Calculated properties

Calculations on the Ga2Al3P2As3 (010) surface in Cm, monoclinic (4.0 Å film) with PBE+D3 (remark: doubtful: it includes the strain energy of another functional's geometry) yield a surface formation energy of 0.74 J/m².

Calculations on an atomically thin sheet of Hf3Zr2S9Se in Cm, monoclinic (2 layers) with r2SCAN+D3(BJ) yield a ⟨dNN⟩ of 2.553 Å, a vertical distance between the top and bottom atoms of 9.027 Å and an average interlayer spacing of 5.928 Å.

Calculations on the In_Pb defect (next to 10 Pb and 2 Sb) in Pb4Sb in P-1, triclinic (1 in 28) with DFT (PBEsol) (remark: doubtful: the cells may differ in a second way, such as a distortion that only some of them made, so their differences needn't come from the stated change) yield a density of states within about 0.4 eV of the Fermi energy of 0.551 states/eV per atom.

Calculations on the Li_Mg defect in MgHfB4 in Pmmm, orthorhombic (1 in 4) with r2SCAN meta-GGA yield a ΔE_sub of 0.22 eV.

With vdW-DF-cx, we obtain for the aluminum orthophosphate (001) surface in P21, monoclinic (13.5 Å film) (remark: doubtful: it includes the strain energy of another functional's geometry) a surface formation energy of 0.93 J/m².

With DFT (PBEsol), we obtain for corundum-type dititanium trioxide in R-3c, rhombohedral a heat of formation of -3.03 eV per atom. When it is measured, the formation enthalpy is -1536 kJ/mol (Al2O3 type).

Calculations on the (110) surface of SnSiC2 in I-42d (6.7 Å film) with DFT (PBE) yield a surface formation energy of 2.23 J/m².

With AM05, we obtain for CaMg in R-3m, rhombohedral a mean atomic volume of 31.9 Å³/atom.

Calculations on the Nb_W defect in TaWS4 in P-6m2, hexagonal (1 in 4) with DFT-LDA (remark: doubtful) yield a density of states within about 0.4 eV of the Fermi energy of 0.444 states/eV per atom.

Calculations on the B11 TiAg (100) surface (8.6 Å film) with DFT-LDA yield an electron work function of 3.99 eV.

Calculations on the cadmium(II) telluride (110) surface (11.5 Å film) with DFT (PBE) yield a surface formation energy of 0.25 J/m².

Calculations on InAl5Sb6 in C222, orthorhombic with DFT (PBEsol) yield a lattice parameter a of 6.225 Å, a b-axis lattice constant of 18.66 Å and a lattice constant c of 6.225 Å.